formula  space group  system  functional  result
KSmO2  R-3m  -  DFT (r2SCAN)  shear modulus μ 49 GPa; E 123 GPa
orthorhombic WIr2  Pnma  -  DFT (r2SCAN)  lowest formation energy of an A_B + B_A antisite defect pair 1.64 eV
malanite (CuPt2S4)  -  spin polarisation off  hybrid DFT (HSE06)  cell volume per atom 17.7 A^3/atom
orthorhombic TlHgCl3  Pnma  (1 1 0) facet  r2SCAN+rVV10  surface energy per unit area 0.27 J m⁻²
FeN  F-43m  (110) surface  DFT (r2SCAN)  IP 4.37 eV
orthorhombic ScFeIr  Imma  -  DFT (r2SCAN)  maximum atomic magnetic moment μ_max 2.80 μ_B; spontaneous magnetization 0.63 T; abs((N_↑ − N_↓)/(N_↑ + N_↓)) at E_F 10 %; E(lowest non-FM order) − E(FM) 23 meV per magnetic atom
Ba2Ru3O10  C2/m  (001) surface  DFT (r2SCAN)  r2SCAN-calculated hydrogen adsorption energy ΔE_H -1.684 eV
NaCl-type protactinium nitride  -  -  DFT (r2SCAN)  cell volume per atom 15.1 A^3/atom